Crystal	Symmetry	Functional	Remark	Result
Au (111)/single-layer SnSe contact	-	r2SCAN+rVV10	-	rigid work of separation 0.880 J m⁻²; interfacial separation d_int 2.74 angstrom; WF of the contact 5.32 eV; shift of the vacuum level caused by the 2D overlayer -0.834 eV
orthorhombic Sb2S3 (101)/orthorhombic Sb2Se3 (101), coincidence cell 2	-	r2SCAN+rVV10	-	work of separation 0.540 J m⁻²; minimum atom–atom distance between film and substrate 3.19 angstrom; interfacial dipole shift 0.248 eV
cubic Rb2PtCl6 (100)/cubic TmN (100), coincidence cell 2	-	r2SCAN+rVV10	-	work of separation 0.281 J m⁻²; minimum atom–atom distance between film and substrate 3.04 angstrom; interfacial dipole shift 0.127 eV
Ce(111) on Ta2C(01−12) (anti-CdI2 structure)	-	r2SCAN+rVV10	-	work of separation 3.27 J m⁻²; work of adhesion (capped at twice the metal surface energy) 2.87 J m⁻²; contact angle 0 °; equilibrium interface separation d_eq 2.11 angstrom
TiN (001)/rhombohedral oxyfluoride-type YOF (0001)	-	r2SCAN+rVV10	this method failed a lab check: a work of adhesion's change between two substrates	contact angle 138 °
cubic Al (100)/monoclinic Ca3WO6 (001) Schottky contact	-	r2SCAN+rVV10 with HSE06 band edges	this method failed a lab check: a barrier's change between two metals on one substrate	electron injection barrier 0.173 eV; hole injection barrier 4.45 eV
orthorhombic BiTaO4 (010)/cubic Si (110)	-	r2SCAN+rVV10	-	work of separation 1.64 J m⁻²; minimum atom–atom distance between film and substrate 1.64 angstrom; interfacial dipole shift -2.83 eV
ZnIn2SnO6 (zinc indium tin oxide)	R3	r2SCAN	-	theoretical E_g^dir 1.96 eV
P63/mmc Hf(0001) on Fm-3m Be2C(111), fit 2	-	r2SCAN+rVV10 with HSE06 band edges	this method failed a lab check: a barrier's change between two metals on one substrate	electron injection barrier 0.758 eV; hole injection barrier 1.15 eV
ZrSe2/WTeSe bilayer	-	r2SCAN+rVV10	-	interlayer binding energy 15.7 meV/Å²; interface spacing 3.44 angstrom; dipole-induced potential step at the interface 0.104 eV
orthorhombic TiSi (001)/hexagonal CdS (11-20) Schottky contact	-	r2SCAN+rVV10 with HSE06 band edges	this method failed a lab check: a barrier's change between two metals on one substrate	electron injection barrier -0.0177 eV; hole injection barrier 2.21 eV
cubic LaMg (100)/orthorhombic LaOS (201)	-	r2SCAN+rVV10	this method failed a lab check: work of separation	work of separation 2.55 J m⁻²
R-3m Cs2O(0001) on Fm-3m SrF2(111)	-	r2SCAN+rVV10	-	work of separation 0.250 J m⁻²; minimum atom–atom distance between film and substrate 3.55 angstrom; interfacial dipole shift 0.00385 eV
trigonal Pr2O2Se (01-11)/tetragonal CuInS2 (101)	-	r2SCAN+rVV10	-	work of separation 0.674 J m⁻²; minimum atom–atom distance between film and substrate 2.06 angstrom; interfacial dipole shift -0.848 eV
GaGeO3	P-31m	HSE06	-	theoretical E_g^dir 4.03 eV; bandgap calculated with spin–orbit coupling (SOC) 3.93 eV
P-3m1 PtSe2(0001) on Fm-3m GeTe(111)	-	r2SCAN+rVV10 with HSE06 band edges	this method failed a lab check: a barrier's change between two metals on one substrate	electron injection barrier 0.384 eV; hole injection barrier -0.102 eV